Calculated properties

monoclinic GeO₈Si₃ [C2/m], +1.5% biaxial strain in the (100) plane; PBE; electron effective mass m* 0.39 m0
KNa4AgSb2 [R-3m]; PBEsol; electron effective mass m* 0.50 m0
SnGeN2 [Ima2]; PBEsol; electron effective mass m* 0.27 m0
monoclinic Ge₃N₈Si₂Sn [Pm], -1% uniaxial strain along [100]; PBEsol; electron effective mass m* 0.32 m0
orthorhombic KLaO₆Sn₂ [Amm2]; PBEsol; electron effective mass m* 0.17 m0
trigonal CdPbTe₂ [P3m1]; PBE; electron effective mass m* 0.33 m0
orthorhombic Hf₃N₂O₃ [Cmcm], -2.25% uniaxial strain along [100], other dimensions held; vdW-DF-cx; electron effective mass m* 0.82 m0
trigonal AlAs₃GaIn [P3m1]; PBE (remark: doubtful: the gap is so narrow that the bands may be inverted); electron effective mass m* 0.03 m0
cubic CdGa₄O₈Zn [F-43m]; PBE; electron effective mass m* 0.20 m0
cubic BrNa [Fm-3m], on the lattice of AgBr; PBEsol; electron effective mass m* 0.29 m0
monoclinic Ca₅CdO₆ [Cm], -0.75% uniaxial strain along [100]; PBEsol; electron effective mass m* 0.42 m0
trigonal Cd₃SSeTe [P3m1]; r2SCAN; electron effective mass m* 0.10 m0
orthorhombic O₄SiSn [Cmmm]; TASK; electron effective mass m* 0.32 m0
monoclinic AlGaIn₂O₆ [Cm]; LAK; electron effective mass m* 0.26 m0
cubic Cu₂S [Pn-3m]; WC; electron effective mass m* 0.23 m0
orthorhombic Cs₂I₂Ni₃P₂ [Fmm2], -1% biaxial strain in the (100) plane; PBEsol; electron effective mass m* 0.75 m0